Simulation summary

According to PBE, zinc aluminum selenide (ZnAl$_{2}$Se$_{4}$) (I$\bar{4}$) has a mean electron effective mass of 0.18 electron masses.
At the PBEsol level, Hf$_{2}$ZrTiO$_{8}$ (Cm) (uniaxial strain ∥ [001]: -1.5%) shows an energy relative to the unstrained cell of 2.484 meV/atom and a uniaxial stress, positive in tension of -3.833 GPa.
According to PBE, ordered Mg$_{0.75}$Cd$_{0.25}$F$_{2}$ (Pm$\bar{3}$m) has a static dielectric constant of 12.7.
According to HSE06@PBE, SnZnO2 (P4mm) has a calculated smallest direct gap of 2.487 eV.
According to PBEsol, In$_{3}$AlP$_{3}$As (P3m1) has a hole mass (harmonic mean over directions) of 0.156 m_e.
According to PBEsol, Sc$_{2}$Se$_{2}$Te (I$\bar{4}$m2) has a volume of 27.9 Å³ per atom.
According to PBE, Ba$_{2}$ZrTiO$_{6}$ (P4mm) (biaxial ε$_{∥}$ = +2%, (001) plane) has a lattice constant a of 5.926 Å, a lattice constant c of 4.184 Å, a density of 5.760 g/cm³, a mean distance to the nearest neighbour of 2.175 Å, a shortest distance from O to its first shell of neighbours of 1.801 Å and a longest distance from O to its first shell of neighbours of 2.157 Å.
According to GLLB-SC, GaAl2N3 (P63mc) has a mean electron effective mass of 0.27 electron masses.